Calculated properties

* Pd6CuGa5 (P2/m): PBEsol (remark: without LO-TO splitting) ω_max(Γ) 238 cm⁻¹
* AgMgSr (P4/nmm): PET-OMat-S (machine-learned potential) (remark: without LO-TO splitting) ω_max(Γ) 209 cm⁻¹
* Ru5Mo3 (P-6m2): PBEsol (remark: without LO-TO splitting) ω_max(Γ) 235 cm⁻¹
* InAu2Ca (P6_3/mmc): SevenNet-l3i5 (machine-learned potential) (remark: without LO-TO splitting) ω_max(Γ) 163 cm⁻¹
* Co5Pt6Cu (Cmmm): PBEsol (remark: without LO-TO splitting) ω_max(Γ) 264 cm⁻¹
* InAuNiSn (C2/m): PBEsol (remark: without LO-TO splitting) ω_max(Γ) 235 cm⁻¹
* Ti3Nb2C5 (C2/m): PBEsol (remark: without LO-TO splitting) ω_max(Γ) 704 cm⁻¹
* CrTi5N6 (C2/m): r2SCAN (remark: not the ground state; doubtful; without LO-TO splitting) ω_max(Γ) 624 cm⁻¹